At the GGA-PBEsol level, a neutral Ge-on-Cu antisite in CaCoCuGe2 [I-4m2] (25-atom cell) (remark: doubtful) shows a net spin moment of the cell of 1.3 μB.
According to DD-RSH-CAM, Ca substituting for Na in NaLiBa2H6 [P4/mmm] (1 in 4) (remark: doubtful) has a net spin moment of the cell of 0.000 μB and a largest spin moment on one atom of 0.000 μB.
At the r²SCAN level, a Pd atom occupying a Mg lattice site in akimotoite (MgSiO3) [R-3] (1 in 8) shows a net spin moment of the cell of 2 μB and a largest spin moment on one atom of 1.324 μB.
According to DFT-LDA, a Sn atom occupying an As lattice site in triclinic AsNbO4 [P-1] (1 in 6) has a net spin moment of the cell of 1.001 μB and a largest spin moment on one atom of 0.342 μB.
At the r²SCAN level, a Ga atom occupying a Si lattice site in monoclinic GeSiN2O [Cc] (16.7% Ga) shows a net spin moment of the cell of 1 μB and a largest spin moment on one atom of 0.154 μB.
According to GGA-PBEsol, a Cl atom occupying an O lattice site (2-fold site) in trigonal Ba3CaGe2O8 [P-3m1] (1 in 16) has a net spin moment of the cell of 1 μB and a largest spin moment on one atom of 0.282 μB.
According to r2SCAN+D3(BJ), a neutral Ca-on-Bi antisite (site 2 of 2) in tetragonal Ca8AuBi5 [I-4] (28-atom cell) has a net spin moment of the cell of 0.999 μB and a largest spin moment on one atom of 0.078 μB.
At the GGA-PBEsol level, a neutral P vacancy (site 3 of 4) in CdAl4P4Se [R3m] (40-atom cell) (remark: doubtful: the moment doesn't fit the electron count, so bands are partly filled on this k-mesh) shows a net spin moment of the cell of 0.778 μB and a largest spin moment on one atom of 0.066 μB.
According to GGA-PBEsol, an In atom occupying a Nb lattice site in fergusonite YNbO4 (1 in 4) has a net spin moment of the cell of 2 μB and a largest spin moment on one atom of 0.460 μB.
According to r2SCAN+rVV10, Nb substituting for Sb in SnSb2Te4 [R-3m] (1 in 8) has a net spin moment of the cell of 2 μB and a largest spin moment on one atom of 1.642 μB.
At the GGA-PBEsol level, a neutral vacancy on the Ge sublattice in tetragonal FeGe2 [P42/mnm] (24-atom cell) (remark: doubtful: the moment doesn't fit the electron count, so bands are partly filled on this k-mesh) shows a net spin moment of the cell of 1.333 μB and a largest spin moment on one atom of 0.826 μB.
At the HSE12 level, In substituting for Cd (site 2 of 4) in Cd4Zn2S3Te3 [P3m1] (1 in 12) (remark: doubtful) shows a net spin moment of the cell of 0.500 μB and a largest spin moment on one atom of 0.170 μB.
At the DFT-LDA level, a Sb atom occupying a Hg lattice site in triclinic Mg2CdHgSe4 [P1] (1 in 4) (remark: doubtful: the moment doesn't fit the electron count, so bands are partly filled on this k-mesh) shows a net spin moment of the cell of 0.856 μB and a largest spin moment on one atom of 0.230 μB.
At the GAM level, a neutral vacancy on the In sublattice (next to 1 In and 3 Te) in monoclinic InGaSTe [Pm] (32-atom cell) (remark: doubtful) shows a net spin moment of the cell of 0.929 μB.
At the r²SCAN level, a Fe atom occupying a Cu lattice site in tetragonal AgCu2BiF8 [I422] (1 in 4) shows a net spin moment of the cell of 7 μB and a largest spin moment on one atom of 3.693 μB.
According to r²SCAN, an Ir atom occupying a Zn lattice site in zinc-blende ZnTe (1 in 16) has a net spin moment of the cell of 3 μB and a largest spin moment on one atom of 1.442 μB.